DFT results

Formula  Case  Functional  Remark  Result
clean W(110) surface  HfCl4 adsorbed on a full inhibitor layer of 1,3-dimethylimidazol-2-ylidene (bound by IMe → C5H7N2* + ½ H2; 3.4 per nm²), in-plane cell area 1.48 nm², pressure of the gas 10 Pa  transition-state theory on rev-vdW-DF2//r2SCAN+rVV10  not checked against measurements; with estimated vibrations  log10 of the equilibrium fractional coverage by the intact molecule, ignoring reactions (250 °C) -9.0
OH-terminated m-HfO2(-111) (terminal OH: 2.3 nm⁻², bridging OH: 2.3 nm⁻²)  surface Hf atom (bonded to 6 O and H; 1.6 Å below the adsorbate-free surface's top heavy atom; one of 2 alike) beside intact adsorbed SiH4, coverage 0.76 × 10¹⁴ cm⁻²  r2SCAN ΔSCF on r2SCAN+rVV10 geometries  its lab check passed, but had no case like this; its calibration, in a metal, may not carry over; less sure for a transition metal in a compound  core-level Hf 4f7/2 binding energy (from the vacuum level of the adsorbate-free surface, calibrated to one measured line) 21.39 eV
CH3O adlayer on the Ru(10-15) surface  1.35 nm² of surface per periodic cell  rev-vdW-DF2  at best metastable in rev-vdW-DF2; a forced packing, past saturation  work function (12.6 per nm²) 3.40 eV; mean Bader charge per adsorbate (12.6 per nm²) -0.49 e
amorphous SiO2 with 4.1 OH per nm², carrying the product of O-H* + RuCpEt(CO)2 → O-Ru(C5H5)(CO)2* + C2H6  H2 adsorbed, cell footprint 1.45 nm²  r2SCAN+rVV10  one patch of a glass that a learned potential made; the precursor's own reaction is doubtful; the slab has a lower form  shortest distance from the molecule's H to the surface's H 2.19 Å; net Bader charge of the adsorbed molecule 0.01 e